Simulation summary

r2SCAN with semicore states predicts that an O atom (bonded to 1 Ga and 2 Zn at 1.83 to 1.93 Å) in InGaZnO4 quenched into the amorphous state at 3 K ps⁻¹ (sample 1, generated by quenching, no defect introduced) (remark: such values missed their lab check; a learned potential made the glass) has an electric quadrupole coupling constant C_Q of the O-17 nucleus of 3.31 MHz.